First-principles data

r2SCAN gives an O atom (bonded to 2 In and 1 Ga; 3.63 Å from the defect) at an O vacancy holding two H (charge +2; as one H on metal and a hydroxyl; the missing O was bonded to 2 Ga and 1 Zn; nearest metals Ga at 2.0 Å, Zn at 2.1 Å, Ga at 2.5 Å, Ga at 3.1 Å and In at 3.4 Å) in amorphous InGaZnO4 (remark: such values missed their lab check; a learned potential made the glass) a C_Q(¹⁷O) of 5.56 MHz and a η (EFG) of 0.24. LAK on r²SCAN geometries gives an O atom (bonded to 3 Ga at 1.87 to 1.95 Å) in amorphous indium gallium zinc oxide with an atomic ratio of In:Ga:Zn = 2:2:1 (quenched structure 7, no defects) (remark: such values missed their lab check; a learned potential made the glass) a C_Q(¹⁷O) of 6.09 MHz.